Within GGA-PBEsol, the (110) Ba$_2$Se$_3$ surface [I4$_1$md, #109] (thickness t = 12.8 Å) is found to have an ionization energy of 4.63 eV. Br substituting for S (next to 3 Cd and 1 Mg) in MgCdSSe [Pm] (1 in 8) was studied in GGA-PBEsol, where its substitution energy equals 0.98 eV.